DFT results

Calculations on K2MgTiS4 in Fddd with r2SCAN+rVV10 yield a mean atomic volume of 27.2 A^3/atom. Calculations on MgZn3Se4 in I-42m with DD-r2SCANH with spin-orbit coupling yield a bandgap difference (lowest direct − fundamental, DD-r2SCANH) of 0.00 eV. Calculations on ScInO3 in Ibca with hybrid DFT (HSE06) yield a theoretical bandgap of 4.17 eV. Calculations on MnPdSb4 in P2/m with DFT (r2SCAN) yield a maximum atomic magnetic moment μ_max of 3.46 μB, a magnetic polarization J of 0.00 T, an absolute spin polarisation at the Fermi level of 0.00 % and an energy gain of the FM state over the most stable alternative spin configuration of -78 meV per magnetic atom. With DFT (r2SCAN), we obtain for MgPt in P6_3/mmc a shear modulus μ of 33 GPa and a tensile modulus of 88 GPa. With r2SCAN+rVV10, we obtain for Pb3TiO6 in Cc a mean atomic volume of 15.7 A^3/atom. Calculations on RbY3F10 in Fm-3m with r2SCAN+rVV10 yield a magnetization M of 0.00 μ_B/atom. With DFT (r2SCAN), we obtain for Ir2ZnAl in Fm-3m a calculated density of 14.73 g/cc, an energy relative to competing phases of 8 meV/atom, a cohesive energy (E_coh) of 5.50 eV per atom and a Fermi-level density of states of 0.22 per eV per atom. Calculations on a (001)-oriented Cu3POSe3 surface in Cm with DFT (r2SCAN) yield a γ_surf of 0.22 J/m². Calculations on RbNaAgSbSe4 in I-4 with r2SCAN+rVV10 yield an enthalpy of formation of -0.69 eV per atom. Calculations on Ti2Pt3AuAl14 in Amm2 with DFT (r2SCAN) yield a calculated density of 6.26 g/cc, an energy relative to competing phases of 20 meV/atom, a cohesive energy (E_coh) of 4.67 eV per atom and a Fermi-level density of states of 0.34 per eV per atom. With DFT (r2SCAN), we obtain for Cs18Ti4O17 in P2_1/c an enthalpy of formation of -2.12 eV per atom.